We ran PET-OMAD-S (machine-learned potential) on the LaPdGaAl (11$\bar{2}$0) surface in No. 160 (4.2 Å film) and found that its surface energy σ is 1.20 J/m^2.
We ran r2SCAN meta-GGA on the (010) surface of Ni3Te2Se4 in C2/m (5.5 Å film) and found that its surface energy σ is 0.59 J/m^2.
We ran SG4 on the (101) surface of Sc5PdGa4 in P4/mmm (13.0 Å film) (remark: doubtful: it includes the strain energy of another functional's geometry) and found that its surface energy σ is 1.66 J/m^2.
When the Ga$_4$AlP$_4$As (100) surface in No. 119 (5.8 Å film) is calculated with HSE06 hybrid DFT, the surface energy σ is 0.89 J/m^2.